DFT results

formula & space group & theory & D$_{calc}$ [g/cm3] & ΔE vs. competing phases [meV per atom] & atomization energy per atom [eV/atom] \\
\hline
CaPdTe & F-43m, No. 216 & r²SCAN+rVV10 & 6.31 & 96 & 4.24 \\